- O12P3Sn2Tl (R-3c): r2SCAN hole effective mass in the ab plane 4.3 m₀, hole mass parallel to the c-axis 10 m₀
- Br6RbTl5 (C2/m): r2SCAN+rVV10 hole effective mass at 3° from [10−1] 0.60 m₀, hole effective mass at 3° from [101] 0.71 m₀, effective hole mass parallel to b 1.3 m₀
- MgS (R3m): r2SCAN hole effective mass in the ab plane 3.0 m₀, hole mass parallel to the c-axis 1.0 m₀
- CoGeO4Zn (P4122): r2SCAN+U hole effective mass in the ab plane 2.1 m₀, hole mass parallel to the c-axis 16 m₀